Computed values

| Formula | System | Theory | Remark | Length of the new Mo-S bond in the product [angstrom] |
|---|---|---|---|---|
| amorphous MoO3 with an OH density of 4.1 nm⁻², as a model of native Mo oxide | reaction OH* + BuSH → SBu* + H2O (BuSH = butanethiol), 1.46 nm² cell | r²SCAN+rVV10 | one patch of a glass that a learned potential made | 2.34 |